Computed values

| Compound | Symmetry | Case | Method | Remark | Result | measured |
|---|---|---|---|---|---|---|
| B2AsP | Pmc21 | - | HSE | - | energy of mixing from BP and BAs in the P63mc structure 8.721 meV/atom | - |
| Al4Au2YSi | P4/nmm | indium dopant on a gold site (InAu) (5-fold site), 1 in 8 | r2SCAN-L | doubtful: it includes the strain energy of another functional's geometry | substitution energy 2.4 eV | - |
| Ag3CuSb4 | Cm | - | PET-OMat-S (machine-learned potential) | - | volume 23 Å³/atom | - |
| AlGa2P3 | Pm | neutral vacant aluminum site (VAl) (site 2 of 2), 24-atom cell, from the pure elements | GGA-PBEsol | - | defect formation energy 4.6 eV | - |
| Ag2CaSr2 | P4/mbm | neutral vacant calcium site (VCa), 30-atom cell | HISS | - | density of states within about 0.4 eV of the Fermi level 0.559 states/eV per atom | - |
| CuNiCo2 | I-4m2 | - | OFR2 | - | density of states within about 0.2 eV of the Fermi level 1.002 states/eV per atom; mean Fermi velocity 2.677 10⁵ m/s; spin polarisation near the Fermi level -68.91 %; largest spin moment on one atom 1.800 μB | - |
| AlSb(001) surface | P4_2/mnm | 10.9 Å film | DFT-LDA | - | calculated smallest direct gap 1.111 eV | bulk AlSb (zincblende, F-43m): smallest direct gap 2.4 eV |
| In3IrCa3Ge2 | P31m | arsenic dopant on a germanium site (AsGe), 1 in 6 | r²SCAN | - | substitution energy -1.2 eV | - |